Simulation summary

RPBE//r2SCAN+rVV10 predicts that the etch step (*O)2Si(OH)2 + HF(g) → (*O)2SiF(OH) + H2O(g) (HF replacing OH) on amorphous SiO2 with a surface OH concentration of 4.1 × 10¹⁴ cm⁻² (one Si at the site coordinated before the step to O at 1.60, 1.63, 1.64 and 1.64 Å, 1.45 nm² simulation cell) (remark: r2SCAN+rVV10 missed its lab check on barriers; one patch of a glass that a learned potential made; one site of one small amorphous model; the surface is metastable, as it has a lower form) has an activation barrier (from the adsorbed state) of 1.00 eV, a transition-state energy (relative to the separated reactants) of 0.65 eV and a reverse barrier (from the adsorbed products) of 0.44 eV.
RPBE//r2SCAN+rVV10 predicts that the reaction BH* → B* + H* (decomposition of an adsorbed fragment; the group's H moves to a surface Si atom that is bonded to its site) bridging neighbouring atoms of two dimers in one row (Si and Si) on otherwise clean silicon (001)-(2×1) surface (surface cell area 2.36 nm²) (remark: r2SCAN+rVV10 missed its lab check on barriers; a higher saddle may lie on the way; a spin crossing wasn't calculated; a state with two lone dangling bonds may have a lower, spin-polarized form; its electronic state is in doubt; the surface rearranged as it relaxed) has an activation barrier of 1.88 eV and a reverse barrier of 1.37 eV.